- orthorhombic Ag3Sn (021) grown on hexagonal YB2 (10-11): r2SCAN+rVV10 interface separation energy 2.18 J/m^2, smallest cross-interface atomic separation 2.29 angstrom, contact potential difference Φ(Ag3Sn) − Φ(YB2) 1.09 eV
- tetragonal TaAs (101) grown on orthorhombic SiSe2 (010), coincidence cell 2: r2SCAN+rVV10 smallest cross-interface atomic separation 2.64 angstrom, interface dipole barrier 0.398 eV
- perovskite GdScO3 (110) grown on orthorhombic BaSiO3 (001): r2SCAN+rVV10 interface separation energy 1.21 J/m^2, smallest cross-interface atomic separation 2.22 angstrom, interface dipole barrier 0.931 eV
- interface between Ru3Ca and a-HfO2: r2SCAN (remark: a learned potential made the glass) metal work function after separation from the dielectric 2.69 eV, work per unit area to separate the interface without relaxation 2.44 J/m^2
- Fm-3m Ir(100) on P21/c Co2Al9(001): r2SCAN+rVV10 interface separation energy 6.69 J/m^2, smallest cross-interface atomic separation 2.51 angstrom, contact potential difference Φ(Ir) − Φ(Co2Al9) 1.59 eV
- F-43m BP(110) on Pn-3m SiC2N4(110): r2SCAN+rVV10 with HSE06 band edges ΔEv (BP relative to SiC2N4) 1.20 eV, ΔEc (BP relative to SiC2N4) -2.41 eV
- η′-Cu6Sn5 (001) grown on B2 YAg (100): r2SCAN+rVV10 interface separation energy 2.77 J/m^2, smallest cross-interface atomic separation 2.81 angstrom, contact potential difference Φ(Cu6Sn5) − Φ(YAg) 1.14 eV
- cubic Xe (110) grown on orthorhombic SnS (100): r2SCAN+rVV10 interface separation energy 0.145 J/m^2, smallest cross-interface atomic separation 3.95 angstrom, interface dipole barrier -0.0900 eV